First-principles data

Crystal, Symmetry, Functional, E_form [eV per atom]
Sn₂BiS₄, R3̄m, r2SCAN+rVV10, -0.39
Au₂Pd₃Zr, Cmmm, r²SCAN, -0.58